Computed values

Formula	Symmetry	System	Functional	Remark	Result
the gas-phase protolysis SiH2Cl2 + HBr → SiHBrCl2 + H2	-	-	transition-state theory with Eckart tunneling on PBE0-D3(BJ)//ωB97X-D3(BJ)	the same calculation in ωB97M-V missed its lab check on rates	log10 of the bimolecular rate constant in cm³/(molecule·s) at 100 °C (high-pressure limit) -31.4; log10 of the bimolecular rate constant in cm³/(molecule·s) at 200 °C (high-pressure limit) -27.5; log10 of the bimolecular rate constant in cm³/(molecule·s) at 300 °C (high-pressure limit) -24.9; log10 of the bimolecular rate constant in cm³/(molecule·s) at 400 °C (high-pressure limit) -23.0
NH2- and NH-covered beta-phase Si3N4(0001) (6.0 and 6.0 per nm², respectively)	-	C atom (in a molecule with no bond to the surface; bonded to 2 O and C) of intact adsorbed tBuCOOH, at a coverage of 0.67/nm²	HSE06 ΔSCF on r²SCAN+rVV10 geometries	its lab check passed, but had no case like this; less sure, as electrons probably drifted into a level that the hole pulls down	C 1s core ionization energy (relative to the vacuum level of the surface with no adsorbate, calibrated using one experimental peak) 292.71 eV
Ru(10-10) with 1.1 F per nm² on its terrace	-	etch step *RuO + *F → RuOF(g) (the Ru is an adatom, and takes F from the terrace), 0.92 nm² cell	rev-vdW-DF2//r²SCAN+rVV10	not checked against measurements; its electronic state is in doubt; r2SCAN+rVV10's magnetism here may be an artefact; the product is barely a minimum	reverse barrier height referenced to the adsorbed products -0.03 eV
LaCl3(10-10)	-	top La atom (originally bonded to 8 Cl) carrying 2 NH2 (the surface has 2 Cl fewer), 1.96 nm² cell	r²SCAN+rVV10	-	net Bader charge on the La atom 2.14 e; total Bader charge of the ligands -1.28 e; displacement of the La atom away from the surface -0.03 Å; shortest bond length between the La atom and the surface 2.90 Å; number of bonds still linking the La atom to the surface 6
hexagonal AlTa2C	No. 194	vacancy-mediated migration of hafnium, from substitutional Hf on the Al sublattice plus an Al vacancy, the most stable pair having Hf on an Ta site	optB86b-vdW on r²SCAN geometries	not checked against measurements; the host rearranges differently round the pair and the lone vacancy	solute–vacancy binding energy (positive = attractive) 0.16 eV
amorphous In-Ga oxide (In:Ga = 2:1)	-	Ga atom (bonded to 4 O at 1.78 to 1.91 Å), defect-free, quenched sample 7	HSE06 on r²SCAN geometries	such values missed their lab check; a learned potential made the glass	gallium-71 quadrupolar coupling C_Q -24.4 MHz
isolated Y adatom on Al(111)	-	-	transition-state theory on PBEsol with r²SCAN+rVV10's prefactor	the same calculation in r2SCAN+rVV10 missed its lab check on barriers; only a scale, as the barrier is under 3 kT	single-path hopping rate in the most favorable direction at 400 °C 1.2e+11 s⁻¹
the gas-phase protolysis TaI5 + CH3SH → Ta(CH3S)I4 + HI	-	-	ωB97M-V//ωB97X-D3(BJ)	-	quantum tunnelling correction factor at 100 °C from the Eckart model for the highest transition state 1.2; quantum tunnelling correction factor at 200 °C from the Eckart model for the highest transition state 1.1; quantum tunnelling correction factor at 300 °C from the Eckart model for the highest transition state 1.1; quantum tunnelling correction factor at 400 °C from the Eckart model for the highest transition state 1.1
gas-phase reaction Hf(CH3)2Cp2 + HOSiH2OSiH2OH → Hf(OSiH2OSiH2OH)(CH3)Cp2 + CH4	-	path: direct proton transfer from the second OH; second reactant: a molecular model of a pair of neighbouring silanols; surface modeled: silica	r²SCAN-D4//ωB97X-D3(BJ)	not checked against measurements	activation enthalpy at 298 K relative to the separated reactants on the singlet surface -0.6 kJ/mol
orthorhombic AlCu3	No. 59	suspended 0.49 nm diameter [001]-oriented nanowire, stoichiometry Al2Cu5, 7 atoms per cell along the wire, b longer than a, T = 300 K, current ∥ wire axis	r2SCAN	not checked against measurements; partly reconstructed from the ideal cut; magnetic here, unlike the bulk, perhaps spuriously; another spin state competes	conductance in the ballistic limit 1.53 G₀; ballistic conductance normalised to cross-sectional area 0.629 ×10¹⁵ S/m²; ballistic conductance per area normalized to the bulk value 0.667; σ/σ_bulk (same constant τ) 0.795; percentage of ballistic conductance carried by majority-spin electrons 35 %
cubic NbC	No. 225	Zr_Nb defect, chemical potentials bounded by the elemental phases or spontaneous vacancy formation, competing compounds not considered	optB86b-vdW on r²SCAN geometries	not checked against measurements	solution energy of Zr under Nb-rich conditions, relative to bulk Zr -1.91 eV; solution energy of Zr under C-rich conditions, relative to bulk Zr -2.03 eV
zinc-blende InP	F-43m	O on P's site next to P on In's site, charge +3, C3v symmetry, local vibrational mode: the 5th highest of 5 found about its light atoms, 2-fold degenerate, in a phonon gap	r2SCAN	its lab check passed, but had no case like this	harmonic wavenumber ν̃ 245 cm⁻¹; harmonic wavenumber after ¹⁶O → ¹⁸O isotopic substitution of the defect's oxygen 242 cm⁻¹
polar Pca2₁ HfO2 containing Nd on 6.25% of cation sites together with compensating O-site vacancies on 1.56% of O sites	-	(111)-oriented film at 0% epitaxial strain, biaxial, one Hf30Nd2O63 special quasirandom structure, uniform switching in which polar layers become spacers and vice versa	LDA	not checked against measurements	activation barrier for ferroelectric switching 60.8 meV per formula unit; energy offset of the reversed-polarization state from the starting state, without dopant migration 24.4 meV per formula unit; ferroelectric polarization P_s along c, half of the total reversal 2P_s 50.6 μC/cm²
α-cristobalite SiO2(101) with 4.9 single silanols per nm²	-	Al atom (in CH3AlClO3; bonded to C and Cl, and to 2 O of the surface) of the adsorbed product of the step O-AlMeCl* + O3 → O-AlCl(CH2-OOOH)* (earlier: AlMe2Cl monomer binds at O-H and loses Me as CH4), coverage 0.61 per nm²	r²SCAN+rVV10	the product may have lower forms	internuclear distance of the aluminum-carbon bond 2.00 Å; internuclear distance of the aluminum-chlorine bond 2.15 Å; d_min(Al_ads–O_surf) 1.73 Å; length of the longest bond from aluminum to surface oxygen 1.87 Å; z coordinate relative to the highest non-hydrogen atom of the slab without adsorbate 0.9 Å
cubic AlMo3	No. 223	suspended 0.56 nm diameter [100]-oriented nanowire, 8-atom Al2Mo6 repeat unit, competing spin configuration, largest moment 0.44 μB, sum of moments 1.02 μB	r2SCAN	-	energy above the non-magnetic state per 8-atom cell 0.049 eV
fluorinated rutile SnO2(110), with 9.3 F per nm²	-	reaction Sn* + 4 F* + 3 H(Me2amd)(g) → Sn vacancy + SnF(Me2amd)3(g) + 3 HF(g) (Me2amd = N,N'-dimethylacetamidinate) at a top Sn atom (originally bonded to 5 O and 1 F), 1.29 nm² cell	ωB97M-V//r²SCAN+rVV10	r2SCAN+rVV10 missed its lab check on which materials etch; sensitive to the slab's thickness	energy change of the overall reaction per etched atom 5.91 eV
a-In–Ga–Zn–O with cation ratio In:Ga:Zn = 3:2:1	-	Ga atom (neighbours O at 1.81, 1.83, 1.84 and 1.90 Å; nearest metal Zn at 3.00 Å), pristine structure from quench run 7	LAK ΔSCF on r²SCAN geometries	not checked against measurements; a learned potential made the glass	Ga 2p core-level binding energy shift relative to the Ga average in the defect-free film 0.21 eV
the product complex of the gas-phase protolysis Ir(acac)(CO)2 + CH3SH → Ir(CH3S)(CO)2 + Hacac	-	singlet; Hacac: acetylacetone (enol), acac: acetylacetonate	r²SCAN-D4//ωB97X-D3(BJ)	not checked against measurements	enthalpy at 298 K with respect to the infinitely separated reactants -12.3 kJ/mol
F/Ge(110) at a coverage of one F on every top-layer Ge atom	-	etch step (*Ge)GeF3 + HF(g) → *GeH + GeF4(g) (HF breaking the last Ge-Ge back bond; once the site has reacted with 2 F2), 1.36 nm² supercell	r²SCAN+rVV10	its k-points omit Γ, so the gap may be too wide	slab HOMO energy vs. vacuum before the reaction step -7.70 eV; E_LUMO − E_vac of the slab before reaction -5.70 eV
In2O3 (Ia-3) doped with molybdenum to 9.5×10²⁰ cm⁻³ (3.12% of the indium sites)	-	neutral dopant in a periodic supercell, site coordinated by 6 O, undoped r2SCAN lattice parameters, site symmetry -3, without SOC	TASK on r²SCAN geometries	not checked against measurements; another form is close in energy, and other methods may prefer it	scattering potential of the dopant for conduction electrons (product of cell volume and r.m.s. matrix element, wave vector change 0.62 Å⁻¹, 1.21 eV from the band edge) 65 eV Å³
InSb (F-43m) with Si on 6.25% of the Sb sites (9.0×10²⁰ cm⁻³)	-	periodic array of neutral dopants, at the undoped r2SCAN+rVV10 lattice, no spin-orbit coupling	HSE06 on r²SCAN geometries	not checked against measurements	ε_v − ε_F 0.311 eV; depth of E_F below the CB edge 0.598 eV
amorphous InGaZnO4 generated with a cooling rate of 3 K/ps	-	O atom (bonded to 4 In; 3.78 Å from the defect) at an O vacancy (charge 0; the missing O was bonded to 2 In and 2 Zn; nearest metals In at 1.9 Å, In at 1.9 Å, Zn at 2.2 Å, Zn at 2.3 Å and Ga at 3.4 Å)	LAK on r²SCAN geometries	such values missed their lab check; a learned potential made the glass	¹⁷O C_Q 1.37 MHz
a 6-layer stack of WS2 in AbA BcB AbA CaC AbA BcB stacking	-	sites lettered from the bottom, anions in capitals	HSE06 on r²SCAN+rVV10 geometries	not checked against measurements	valence band maximum at the Γ point with respect to the top-surface vacuum level -5.553 eV; layer-projected weight of the valence band maximum (VBM) on layer 1 from the bottom 6 %; layer-projected weight of the valence band maximum (VBM) on layer 2 from the bottom 27 %; layer-projected weight of the valence band maximum (VBM) on layer 3 from the bottom 31 %; layer-projected weight of the valence band maximum (VBM) on layer 4 from the bottom 21 %; layer-projected weight of the valence band maximum (VBM) on layer 5 from the bottom 12 %
gaseous Zr(OMe)4(NHMe2)	-	name: (dimethylamine)tetramethoxozirconium	binary-encounter-Bethe (BEB) theory on Hartree-Fock orbitals with an ωB97M-V threshold	not checked against measurements	Maxwellian-averaged ionization rate coefficient at an electron temperature of 2 eV 6.3e-16 m³/s; Maxwellian-averaged ionization rate coefficient at an electron temperature of 3 eV 5e-15 m³/s; Maxwellian-averaged ionization rate coefficient at an electron temperature of 5 eV 3.4e-14 m³/s; Maxwellian-averaged ionization rate coefficient at an electron temperature of 10 eV 1.9e-13 m³/s
Ge–Si bond scission in aqueous Ge(SiH3)2(OH)-SiH3, a molecular model of SiGe, by H2O with the aid of NH3	-	3 additional explicit H₂O, etchant at 1 mol L⁻¹, associative reaction path	ωB97M-V/SMD//B3LYP-D4	this method missed its lab check; the change with temperature is unreliable; ωB97M-V's barriers for Ge and SiGe are far above those from measured etch rates	free energy of activation ΔG_act (80 °C, max. rise from reactants or any prior minimum) 137.2 kJ/mol; decadic logarithm of the Eyring–Polanyi rate per bond in s⁻¹ at 80 °C with etchant at 1 mol dm⁻³ -7.4
Si	-	nearest-neighbor S_Si–Zn_Si pair, spin state with total moment 1 μB for defect charge +1 and 0 μB for defect charge 0	HSE06	such energies were too low in their lab check	vertical emission energy for radiative capture of an electron by the defect in charge state +1 0.96 eV; vertical optical ionization energy, hole to the valence band, initial charge state +1 0.18 eV
GaN	No. 186	ordered substitutional alloy with Si occupying 1/8 of the Ga sites, wurtzite, charge-neutral Ga7SiN8 supercell, space group P3m1, uniaxial tension along [0001], other stress components relaxed	PBEsol	-	tensile Cauchy stress σ at a strain of 1% 2.80 GPa; tensile Cauchy stress σ at a strain of 2.5% 7.02 GPa; tensile Cauchy stress σ at a strain of 5% 13.7 GPa; tensile Cauchy stress σ at a strain of 7.5% 19.4 GPa; tensile Cauchy stress σ at a strain of 10% 23.1 GPa; tensile Cauchy stress σ at a strain of 12.5% 24.1 GPa
the reaction CH3CCHCCH2* → CH3CCHCCH* + H* on Al-terminated Ni2Al3(10-11)	-	-	harmonic transition-state theory on rev-vdW-DF2	this method missed its lab check on barriers	200 °C forward rate constant, log10(k/s⁻¹) 2.4; 300 °C forward rate constant, log10(k/s⁻¹) 4.4; 400 °C forward rate constant, log10(k/s⁻¹) 5.8; log10 k_b (s⁻¹ per site, unit coverages) at 300 °C 2.6
reaction Mo((CH3)3CN)2(N(CH3)2)* → Mo((CH3)3CN)(N(CH3)2)* + (CH3)3CN* on Si-terminated Mo5Si3(110)	-	-	harmonic transition-state theory on optB88-vdW//rev-vdW-DF2	the same calculation in rev-vdW-DF2 missed its lab check on barriers; a ligand is bound by another atom than usual	log10 k_b (s⁻¹ per site, unit coverages) at 300 °C -1.0
single Sb adatom at a triangular-microfacet step edge (B step) on the (111) face of Cu	-	-	r²SCAN+rVV10	-	first-neighbor distance to Cu at the foot of the step 2.61 Å; atoms-in-molecules (Bader) charge at the step foot 0.00 e; absolute Hirshfeld spin moment at the foot of the step 0.00 μ_B
hydrogen-passivated germanium (001) surface with 2×1 periodicity	-	reaction GeCl2(g) + H* → GeHCl2* (insertion in a surface bond) at a surface Sn atom next to Ge, surface cell area 2.56 nm²	ωB97M-V//r²SCAN+rVV10 with a CCSD(T) cluster correction	not checked against measurements	activation barrier from the adsorbed state 1.09 eV; energy of the transition state above the separated reactants 0.35 eV; reverse barrier 1.65 eV; overall energy barrier (largest rise from any state to a later one) 1.09 eV
gas-phase transfer of the allyl ligand from CpMo(CO)2(allyl) to SiH(CH3)3, yielding CpMo(CO)2H and Si(CH2CHCH2)(CH3)3	-	-	transition-state theory with Eckart tunneling on PW6B95-D3(BJ)//ωB97X-D3(BJ)	not checked against measurements	log10 of the bimolecular rate constant in cm³/(molecule·s) at 100 °C (high-pressure limit) -39.5; log10 of the bimolecular rate constant in cm³/(molecule·s) at 200 °C (high-pressure limit) -34.4; log10 of the bimolecular rate constant in cm³/(molecule·s) at 300 °C (high-pressure limit) -31.1; log10 of the bimolecular rate constant in cm³/(molecule·s) at 400 °C (high-pressure limit) -28.8